DFT results

- tetragonal Ta-Fe compound Ta5Fe(101) surface (space group P4/mmm, No. 123), 12.1 Å thick: r2SCAN density of states N(E) averaged over approximately EF ± 0.2 eV 0.901 states/eV per atom, spin polarization near the Fermi level -2.70 %, maximum site-projected spin moment 1.837 μ_B